- CH2C(O)CC(C)O* + O* → CHC(O)CC(C)O* + OH* on Mo(321): rev-vdW-DF2 (remark: not checked against measurements) reaction energy for separately adsorbed reactants and products 0.20 eV
- reaction Al(acac)(CH3)2* → Al(CH3)2* + acac* on Rh(211), acac: acetylacetonate: rev-vdW-DF2 (remark: this method puts whole depositions too far uphill) reaction energy for separately adsorbed reactants and products -0.15 eV